Mo(CO)6 on clean α-MoO3(010), not dissociated, surface concentration 0.77E14 cm-2 by r2SCAN+rVV10 => shortest nonbonded distance from adsorbate O to surface Mo 3.63 Å, largest change in Mo-C bond length on adsorption -0.017 Å